{"formula": "clean monoclinic HfO2(001) slab", "case": "surface Hf atom (bonded to 5 O, and to Cl of the adsorbate; 0.9 Å below the adsorbate-free surface's top heavy atom) beside intact adsorbed TaCl5, coverage 0.95 per nm²", "xc": "HSE06 ΔSCF on r2SCAN+rVV10 geometries", "remark": "its lab check passed, but had no case like this; the surface is metastable, as it has a lower form; at best metastable, as a reacted form is lower; less sure for a transition metal in a compound", "binding energy offset of the hafnium 4f7/2 photoemission peak from the substrate's own peak [eV]": -0.08}